compound	system	method	remark	energy referenced to the polar Pca21 structure [meV per formula unit]
Hf0.5Zr0.5O2, tetragonal, S.G. P42/nmc, cation sites 12.5% Ga and 12.5% Nb	relaxed lattice parameters and positions (zero stress), one Hf12Zr12Ga4Nb4O64 SQS, no configurational averaging	PBEsol	the same calculation in r2SCAN+rVV10 missed its lab check; the tetragonal cell is distorted, and is tetragonal only on average	-10.5
monoclinic (P21/c) Hf0.5Zr0.5O2 with Gd on 6.25% of the cation sites, Sc on 6.25% of the cation sites and compensating vacancies on 3.12% of the O sites	stress-free, one quasi-random Hf14Zr14Gd2Sc2O62 cell	HSE06 on r2SCAN+rVV10 geometries	not checked against measurements; the polar phase is strongly distorted	-45.5
Al-doped antipolar orthorhombic Pbca HfO2 with 18.8% Al on the cation sites and 4.69% charge-compensating O vacancies on the O sites	relaxed lattice parameters and positions (zero stress), one Hf26Al6O61 SQS, no configurational averaging	PBEsol	not checked against measurements; the polar phase is strongly distorted	-8.7
antipolar orthorhombic (Pbca) Hf0.5Zr0.5O2	stress-free, one quasi-random Hf16Zr16O64 cell	LDA	not checked against measurements	-15.9
antipolar orthorhombic Pbca HfO2 with cation fractions of 12.5% lutetium and 12.5% tantalum	relaxed lattice parameters and positions (zero stress), one Hf24Lu4Ta4O64 SQS, no configurational averaging	r2SCAN	not checked against measurements	-14.2
tetragonal (P42/nmc) Hf0.5Zr0.5O2 with Ce on 3.12% of the cation sites	stress-free, one quasi-random Zr16Hf15CeO64 cell	HSE06 on r2SCAN+rVV10 geometries	the same calculation in r2SCAN+rVV10 missed its lab check	47.6
tetragonal (P42/nmc) ZrO2 with Ce on 12.5% of the cation sites, with the dopants clustered on neighbouring sites	stress-free, Zr28Ce4O64 cell	r2SCAN+rVV10	this method missed its lab check	7.1
tetragonal (P42/nmc) Hf0.5Zr0.5O2 with La on 6.25% of the cation sites, Si on 3.12% of the cation sites and compensating vacancies on 1.56% of the O sites	stress-free, one quasi-random Zr15Hf14La2SiO63 cell	HSE06 on r2SCAN+rVV10 geometries	the same calculation in r2SCAN+rVV10 missed its lab check	-16.8
non-polar orthorhombic (Pbcn) ZrO2 with Sn on 25% of the cation sites	stress-free, one quasi-random Zr24Sn8O64 cell	r2SCAN	not checked against measurements	-17.5
yttrium and titanium co-doped monoclinic ZrO2 (P21/c) on 12.5% and 6.25% of cation sites respectively, with 3.12% of O sites vacant for charge compensation	relaxed lattice parameters and positions (zero stress), one Zr26Y4Ti2O62 SQS, no configurational averaging	PBEsol	not checked against measurements; the polar phase is strongly distorted	-27.9
Zr-doped Pbcn HfO2 (75 cat.% Zr)	relaxed lattice parameters and positions (zero stress), one Zr24Hf8O64 SQS, no configurational averaging	r2SCAN+rVV10	not checked against measurements	99.2
(Al,Ta)-codoped Hf0.5Zr0.5O2 in the non-polar Pbcn phase, with Al on 12.5% and Ta on 12.5% of cation sites	relaxed lattice parameters and positions (zero stress), one Hf12Zr12Al4Ta4O64 SQS, no configurational averaging	HSE06 on r2SCAN+rVV10 geometries	not checked against measurements	-37.1
monoclinic HfO2, space group P21/c, doped with strontium (9.38% of cation sites) and containing 4.69% compensating oxygen vacancies	relaxed lattice parameters and positions (zero stress), one Hf29Sr3O61 SQS, no configurational averaging	r2SCAN+rVV10	not checked against measurements; the polar phase is strongly distorted	-44.5
tetragonal (P42/nmc) ZrO2 with C on 3.12% of the cation sites	stress-free, one quasi-random Zr31CO64 cell	HSE06 on r2SCAN+rVV10 geometries	the same calculation in r2SCAN+rVV10 missed its lab check	28.3
antipolar orthorhombic (Pbca) Hf0.5Zr0.5O2 with Gd on 3.12% of the cation sites and F on 1.56% of the anion sites	stress-free, one quasi-random Zr16Hf15GdO63F cell	r2SCAN+rVV10	not checked against measurements	-15.0
monoclinic (P21/c) HfO2 with La on 3.12% of the cation sites and Ta on 3.12% of the cation sites	stress-free, one quasi-random Hf30LaTaO64 cell	HSE06 on r2SCAN+rVV10 geometries	not checked against measurements	-58.5
monoclinic (P21/c) HfO2 with La on 12.5% of the cation sites and Mo on 6.25% of the cation sites	stress-free, one quasi-random Hf26La4Mo2O64 cell	HSE06 on r2SCAN+rVV10 geometries	not checked against measurements; the monoclinic phase is strongly distorted	-51.5
Hf0.5Zr0.5O2:Gd,F (antipolar Pbca, Gd = 6.25% of cations, F = 3.12% of anions)	relaxed lattice parameters and positions (zero stress), one Hf15Zr15Gd2O62F2 SQS, no configurational averaging	HSE06 on r2SCAN+rVV10 geometries	not checked against measurements	-7.3
Nd-doped antipolar orthorhombic Pbca HfO2 with 12.5% Nd on the cation sites and 3.12% charge-compensating O vacancies on the O sites	relaxed lattice parameters and positions (zero stress), one Hf28Nd4O62 SQS, no configurational averaging	r2SCAN+rVV10	not checked against measurements; the polar phase is strongly distorted	-5.7
tetragonal (P42/nmc) ZrO2 with La on 3.12% of the cation sites, Al on 3.12% of the cation sites and compensating vacancies on 1.56% of the O sites	stress-free, one quasi-random Zr30LaAlO63 cell	PBEsol	the same calculation in r2SCAN+rVV10 missed its lab check	-12.8
Sb-doped tetragonal (P42/nmc) HfO2 with Sb on 18.8% of cation sites and compensating vacancies on 4.69% of O sites	relaxed lattice parameters and positions (zero stress), one Hf26Sb6O61 SQS, no configurational averaging	LDA	the same calculation in r2SCAN+rVV10 missed its lab check; the tetragonal cell is distorted, and is tetragonal only on average	-19.6
Ti-doped Pbcn Hf0.5Zr0.5O2 (12.5 cat.% Ti)	relaxed lattice parameters and positions (zero stress), one Hf14Zr14Ti4O64 SQS, no configurational averaging	r2SCAN+rVV10	not checked against measurements	41.7
lutetium and niobium co-doped Hf0.5Zr0.5O2, monoclinic P21/c polymorph, 12.5% and 12.5% of cation sites respectively	relaxed lattice parameters and positions (zero stress), one Hf12Zr12Lu4Nb4O64 SQS, no configurational averaging	HSE06 on r2SCAN+rVV10 geometries	not checked against measurements	-51.3
Zn-doped tetragonal (P42/nmc) Hf0.5Zr0.5O2 with Zn on 6.25% of cation sites and compensating vacancies on 3.12% of O sites	relaxed lattice parameters and positions (zero stress), one Hf15Zr15Zn2O62 SQS, no configurational averaging	r2SCAN+rVV10	this method missed its lab check	5.7